First-principles data

1. an extra Rb atom in amorphous Al2O3, charge +1, mean over cells' lowest sites: r2SCAN meta-GGA (remark: this method missed its lab check; a learned potential made the glass) shortest Rb–X distance (X = any atom) 2.61 angstrom